| crystal | space group | system | theory | formation energy [eV] |
|---|---|---|---|---|
| Y3MoO6 | R-3, No. 148 | neutral O-site vacancy (V(O)), site 18f at 0.03 0.21 0.4, O-rich | r²SCAN+U | 6.43 |